First-principles data

Within ωB97M-V/SMD//B3LYP-D4, the cleavage by aqueous HF of the Si–N bond of Si(OH)2-NH in cyclic Si(OH)2NH(SiH2NH)2, a cluster model for silicon nitride (3 further explicit waters, etchant at 1 mol/L, associative path) (remark: this method missed its lab check; ωB97M-V's Si-N barriers are far below those from measured etch rates) is found to have a gas-phase electronic part of the Gibbs energy barrier at 25 °C of -14.5 kJ/mol, a continuum solvation part of the Gibbs energy barrier at 25 °C of -8.9 kJ/mol, a zero-point part of the Gibbs energy barrier at 25 °C of 13.6 kJ/mol, a thermal enthalpy part of the Gibbs energy barrier at 25 °C of 0.2 kJ/mol and an entropic (-TΔS) part of the Gibbs energy barrier at 25 °C of 48.9 kJ/mol.

the aqueous oxidation of the Si-Si bond of SiH2(OH)-Si(SiH3)(GeH3)2 (a cluster model of SiGe) by HO2⁻ (3 further explicit waters, etchant at 1 mol/L, multistep oxidation) was studied in ωB97M-V/SMD//B3LYP-D4 (remark: this method missed its lab check), where its gas-phase electronic part of the Gibbs energy barrier at 25 °C equals -9.9 kJ/mol, its continuum solvation part of the Gibbs energy barrier at 25 °C equals 36.5 kJ/mol, its zero-point part of the Gibbs energy barrier at 25 °C equals -1.8 kJ/mol, its thermal enthalpy part of the Gibbs energy barrier at 25 °C equals -0.8 kJ/mol and its entropic (-TΔS) part of the Gibbs energy barrier at 25 °C equals 3.9 kJ/mol.

Within ωB97M-V/SMD//B3LYP-D4, the hydrolysis of the Si–O bond of Si(CH3)(OH)2-OSiH3 (a low-k organosilicate cluster model) in aqueous solution (3 further explicit waters, in pure water, associative path) (remark: this method missed its lab check) is found to have a gas-phase electronic part of the Gibbs energy barrier at 25 °C of 41.6 kJ/mol, a continuum solvation part of the Gibbs energy barrier at 25 °C of 1.3 kJ/mol, a zero-point part of the Gibbs energy barrier at 25 °C of 14.8 kJ/mol, a thermal enthalpy part of the Gibbs energy barrier at 25 °C of -6.0 kJ/mol and an entropic (-TΔS) part of the Gibbs energy barrier at 25 °C of 56.9 kJ/mol.

Within ωB97M-V/SMD//B3LYP-D4, HCl attack on a Ge(OH)3-OGeH3 cluster representing GeO2 with Ge–O bond rupture in aqueous medium (3 further explicit waters, etchant at 1 mol/L, its parts already together, associative path) (remark: this method missed its lab check) is found to have a gas-phase electronic part of the Gibbs energy barrier at 25 °C of -110.3 kJ/mol, a continuum solvation part of the Gibbs energy barrier at 25 °C of 72.7 kJ/mol, a zero-point part of the Gibbs energy barrier at 25 °C of 9.5 kJ/mol, a thermal enthalpy part of the Gibbs energy barrier at 25 °C of 1.8 kJ/mol and an entropic (-TΔS) part of the Gibbs energy barrier at 25 °C of 51.8 kJ/mol.

Within ωB97M-V/SMD//B3LYP-D4, Si–Si bond oxidation by H2O2 in the presence of HCl in water (Si(OH)3-SiH3 cluster model of Si) (3 further explicit waters, etchant at 1 mol/L, its parts already together, multistep oxidation) (remark: this method missed its lab check) is found to have a gas-phase electronic part of the Gibbs energy barrier at 25 °C of 9.5 kJ/mol, a continuum solvation part of the Gibbs energy barrier at 25 °C of 25.0 kJ/mol, a zero-point part of the Gibbs energy barrier at 25 °C of 1.0 kJ/mol, a thermal enthalpy part of the Gibbs energy barrier at 25 °C of -2.1 kJ/mol and an entropic (-TΔS) part of the Gibbs energy barrier at 25 °C of 57.0 kJ/mol.

Within ωB97M-V/SMD//B3LYP-D4, aqueous-phase Si–H scission of SiHF2-H by the OH⁻ ion (3 further explicit waters, etchant at 1 mol/L, associative path) (remark: this method missed its lab check; another path, with a much lower barrier, may be taken instead) is found to have a gas-phase electronic part of the Gibbs energy barrier at 25 °C of 70.1 kJ/mol, a continuum solvation part of the Gibbs energy barrier at 25 °C of 17.3 kJ/mol, a zero-point part of the Gibbs energy barrier at 25 °C of -12.7 kJ/mol, a thermal enthalpy part of the Gibbs energy barrier at 25 °C of -3.8 kJ/mol and an entropic (-TΔS) part of the Gibbs energy barrier at 25 °C of 7.9 kJ/mol.

Within ωB97M-V/SMD//B3LYP-D4, the aqueous cleavage of the Si-O bond of Si(CH2Cl)(OH)2-OSiH3 (a cluster model of a low-k film or a silane's monolayer) by HF2⁻ (3 further explicit waters, etchant at 1 mol/L, associative path) (remark: this method missed its lab check) is found to have a gas-phase electronic part of the Gibbs energy barrier at 25 °C of -98.5 kJ/mol, a continuum solvation part of the Gibbs energy barrier at 25 °C of 73.0 kJ/mol, a zero-point part of the Gibbs energy barrier at 25 °C of 18.3 kJ/mol, a thermal enthalpy part of the Gibbs energy barrier at 25 °C of -3.1 kJ/mol and an entropic (-TΔS) part of the Gibbs energy barrier at 25 °C of 62.2 kJ/mol.

the aqueous cleavage of the Si-Si bond of SiH(SiH3)(OH)-SiH3 (a cluster model of silicon) by HF (3 further explicit waters, etchant at 1 mol/L, associative path) was studied in ωB97M-V/SMD//B3LYP-D4 (remark: this method missed its lab check), where its gas-phase electronic part of the Gibbs energy barrier at 25 °C equals 83.7 kJ/mol, its continuum solvation part of the Gibbs energy barrier at 25 °C equals -50.0 kJ/mol, its zero-point part of the Gibbs energy barrier at 25 °C equals 3.7 kJ/mol, its thermal enthalpy part of the Gibbs energy barrier at 25 °C equals 1.3 kJ/mol and its entropic (-TΔS) part of the Gibbs energy barrier at 25 °C equals 46.1 kJ/mol.

Within ωB97M-V/SMD//B3LYP-D4, the aqueous cleavage of the Si-O bond of Si(OH)-O at a corner of the cube Si8O12, whose other corners bear H (a cluster model of SiO2) by HF (3 further explicit waters, etchant at 1 mol/L, associative path) (remark: this method missed its lab check) is found to have a gas-phase electronic part of the Gibbs energy barrier at 25 °C of 9.8 kJ/mol, a continuum solvation part of the Gibbs energy barrier at 25 °C of -6.1 kJ/mol, a zero-point part of the Gibbs energy barrier at 25 °C of 2.1 kJ/mol, a thermal enthalpy part of the Gibbs energy barrier at 25 °C of 0.2 kJ/mol and an entropic (-TΔS) part of the Gibbs energy barrier at 25 °C of 53.9 kJ/mol.

Within ωB97M-V/SMD//B3LYP-D4, the Si–H bond-breaking reaction of SiH2F-H with water in the aqueous phase (3 further explicit waters, in pure water, associative path) (remark: this method missed its lab check) is found to have a gas-phase electronic part of the Gibbs energy barrier at 25 °C of 63.2 kJ/mol, a continuum solvation part of the Gibbs energy barrier at 25 °C of -20.9 kJ/mol, a zero-point part of the Gibbs energy barrier at 25 °C of -3.4 kJ/mol, a thermal enthalpy part of the Gibbs energy barrier at 25 °C of -1.2 kJ/mol and an entropic (-TΔS) part of the Gibbs energy barrier at 25 °C of 35.9 kJ/mol.

Si-Si bond scission by HF2⁻(aq) in Si(OSiH3)3-SiH3 (a molecular model of Si under native oxide) (3 further explicit waters, etchant at 1 mol/L, associative path) was studied in ωB97M-V/SMD//B3LYP-D4 (remark: this method missed its lab check; B3LYP-D4 and ωB97M-V disagree, so the saddle may be misplaced), where its gas-phase electronic part of the Gibbs energy barrier at 25 °C equals -87.3 kJ/mol, its continuum solvation part of the Gibbs energy barrier at 25 °C equals 85.0 kJ/mol, its zero-point part of the Gibbs energy barrier at 25 °C equals 13.4 kJ/mol, its thermal enthalpy part of the Gibbs energy barrier at 25 °C equals -3.9 kJ/mol and its entropic (-TΔS) part of the Gibbs energy barrier at 25 °C equals 68.6 kJ/mol.

Within ωB97M-V/SMD//B3LYP-D4, the aqueous cleavage of the Si-O bond of Si(OSi(OH)3)2F-OSi(OH)3 (a cluster model of SiO2) by F⁻ (3 further explicit waters, etchant at 1 mol/L, associative path) (remark: this method missed its lab check) is found to have a gas-phase electronic part of the Gibbs energy barrier at 25 °C of 87.7 kJ/mol, a continuum solvation part of the Gibbs energy barrier at 25 °C of -20.3 kJ/mol, a zero-point part of the Gibbs energy barrier at 25 °C of -0.7 kJ/mol, a thermal enthalpy part of the Gibbs energy barrier at 25 °C of -0.2 kJ/mol and an entropic (-TΔS) part of the Gibbs energy barrier at 25 °C of 1.6 kJ/mol.